Simulation summary

aminated monoclinic HfO2(001), with 3.8 bridging NH2 and 3.8 bridging OH per nm², reaction [C6H6N]* + HfCl4 → Cl* + [C6H6N]HfCl3 at a full inhibitor layer of aniline (bound by aniline + NH2* → C6H6N* + NH3; 3.8 per nm²), 1.06 nm² cell, gas at 10 Pa
functional: transition-state theory on optB88-vdW//r²SCAN+rVV10
remark: not checked against measurements; in the adsorbed product the ligand only bridges to the surface; the slab has a lower form; with estimated vibrations
Arrhenius activation energy of desorption of the gaseous product (250 °C): 1.47 eV
log10 of the rate constant of desorption of the gaseous product in s⁻¹ (250 °C): 5.1